Simulation summary

Calculations on a neutral Ca-on-Sr antisite in SrCaAuSi3 (Fmmm) (24-atom cell, from the pure elements) with r2SCAN+SOC yield an E$_{form}$ of 0.04 eV.
Calculations on BaSr$_{5}$N$_{3}$H$_{3}$ (P31m) with DFT-r2SCAN yield an electron effective mass m* of 0.67 m0.
With DFT-r2SCAN, we obtain for Hf$_{2}$Nb$_{2}$WC$_{5}$ (R3m) an a of 3.195 angstrom and a unit-cell edge length c of 39.02 angstrom.
With PBEsol+DMFT, we obtain for Zr$_{3}$Fe$_{2}$Cu$_{2}$P$_{4}$ (P$\bar{3}$m1) a highest long-lived on-site d-electron moment in the paramagnetic (PM) phase of 0.306 μ_B and a maximum instantaneous local moment of a d shell of 1.740 μ_B.
With DFT-r2SCAN, we obtain for a neutral yttrium monovacancy (next to 7 Au, 1 Sn and 6 Y) in Y$_{6}$Au$_{5}$Sn (Cmmm) (supercell size: 36 atoms) an average DOS within approximately ±0.4 eV of the Fermi level of 0.560 states/eV per atom.
With PET-OMAD-S (machine-learned potential), we obtain for In$_{6}$P$_{2}$As$_{3}$Sb (Pmm2) a Hill shear modulus of 24.90 GPa, an isotropic Young's modulus in the Voigt–Reuss–Hill (VRH) scheme of 64.78 GPa, a Voigt-Reuss-Hill Poisson ratio ν$_{VRH}$ of 0.301, a Vickers hardness H$_{V}$ from an empirical formula of 3.759 GPa, a v$_{L}$ (polycrystal) of 4.029 km s⁻¹ and a v$_{t}$ (polycrystal) of 2.150 km s⁻¹.
With DFT-HSE06, we obtain for BaBiBO$_{4}$ (110) (C2/m) (9.5 Å thick) a calculated bandgap of 3.82 eV.
Calculations on a lutetium atom occupying a lanthanum lattice site in La$_{2}$Fe$_{2}$Al$_{2}$C (C2/m) (1 in every 8 substituted) with r2SCAN+rVV10+SOC yield an energy of substitution of 0.00 eV.
With PET-MAD-S 1.6 (machine-learned potential), we obtain for Si substituting for Al in Zr2V3Al (R-3m) (1 in 4) an energy of substitution of -1.32 eV.
With DFT (LDA), we obtain for the (110) surface of MgZn2O3 (C2221) (12.9 Å film) (remark: doubtful: it includes the strain energy of another functional's geometry) a specific surface energy of 2.12 J m-2.
Calculations on Sc$_{5}$P$_{4}$Se (I4/m) with PET-OMat-S (machine-learned potential) yield an enthalpy of formation of -1.58 eV atom⁻¹.
With r2SCAN+SOC, we obtain for TaRh$_{5}$Ga$_{4}$ (P4/mmm) an average DOS within approximately ±0.2 eV of the Fermi level of 0.327 states/eV per atom.
Calculations on La2STe2 (Cmc21) with N12-SX yield a calculated minimum vertical band gap of 1.883 eV.
Calculations on PdAu$_{3}$Al (C2/m) with EAM (force field) (remark: without LO-TO splitting) yield a highest-frequency Γ mode without LO–TO splitting of 244 1/cm.
Calculations on Mg$_{5}$YAg$_{6}$ (001) (P2/m) (7.1 Å thick) with DFT-r2SCAN (remark: doubtful) yield an average DOS within approximately ±0.2 eV of the Fermi level of 0.557 states/eV per atom.
Calculations on Ni2Si (Fm-3m) with vdW-DF3-opt1 yield an average DOS within approximately ±0.2 eV of the Fermi level of 0.686 states/eV per atom and an average v$_{F}$ of 4.400 10⁵ m/s.
With mBEEF, we obtain for Al substituting for O in LiLa2FeO6 (R-3) (1 in 24) (remark: not the ground state) a net magnetic moment of the simulation cell (spin only) of 17 μ_B and a maximum atom-resolved spin moment of 4.040 μ_B.
With DFT-HSE06, we obtain for a lead atom occupying a silicon lattice site (site 1 of 3) in Y$_{2}$Ir$_{3}$Si$_{5}$ (C2/c) (1 in every 20 substituted) an average DOS within approximately ±0.4 eV of the Fermi level of 0.253 states/eV per atom.
Calculations on perovskite YGaO3 (Pnma) with HSEsol yield a calculated largest spacing between adjacent energy levels near the Fermi level of 5.747 eV and a calculated occupied-unoccupied gap of 5.747 eV.
Calculations on a neutral zirconium-on-iridium antisite in Zr$_{4}$IrGa (P4/mcc) (24-atom supercell, referenced to the pure elements) with AM05 (remark: doubtful: it includes the strain energy of another functional's geometry) yield an E$_{form}$ of 2.74 eV.
Calculations on PbO (100) (P2$_{1}$2$_{1}$2$_{1}$) (7.9 Å thick) with GAM (remark: doubtful: it includes the strain energy of another functional's geometry) yield a specific surface energy of 0.33 J m-2.
With PBEsol+SOC, we obtain for CoO2 (R-3m) an average DOS within approximately ±0.2 eV of the Fermi level of 0.813 states/eV per atom, a maximum atom-resolved spin moment of 0.649 μ_B and a maximum magnitude of the site-projected orbital moment of 0.051 μ_B.
Calculations on the (10-10) surface of Mg2HfPt3 (P-3m1) (3.9 Å film) with r2SCAN+D3(BJ)-ATM yield a calculated bandgap of 0.00 eV.
Calculations on neutral boron in an interstitial position in Mo$_{5}$Cr$_{3}$N$_{8}$ (Pmm2) (supercell size: 32 atoms) with DFT-HSE06 yield an average DOS within approximately ±0.4 eV of the Fermi level of 0.203 states/eV per atom, a spin polarization P close to the Fermi level of 27.53 %, a net magnetic moment of the simulation cell (spin only) of 10.18 μ_B and a maximum atom-resolved spin moment of 2.734 μ_B.